First-principles data

Ta on the Ti site (TaTi) in cubic perovskite STO was studied in r2SCAN with HSE06 band edges + a hydrogenic model with r2SCAN's band mass (remark: spin-orbit coupling matters here, and is left out; less sure for a partly filled d or f shell; the host's gap is unsure; this method missed its lab check), where its transition level above valence band (+1/0) equals 3.33 eV and its transition level below conduction band (+1/0) equals 0.00 eV.
Within transition-state theory on HSE06-D3(BJ)//r2SCAN+rVV10, the reaction O-H* + Hf(OtBu)4 → O-Hf(OtBu)3* + tBuOH (Hf(OtBu)4 = tetrakis(tert-butoxo)hafnium) on amorphous Al2O3 with 7.2 OH per nm² (2.22 nm² cell, gas at 10 Pa) (remark: r2SCAN+rVV10 missed its lab check on sticking probabilities; an approximate top, which may be no true saddle; includes a surface proton's move; one patch of a glass that a learned potential made; other bonds change too; the slab has a lower form) is found to have a Arrhenius activation energy of the reaction from the adsorbed state (250 °C) of 0.19 eV and a log10 of the rate constant of the reaction from the adsorbed state in s⁻¹ (250 °C) of 10.4.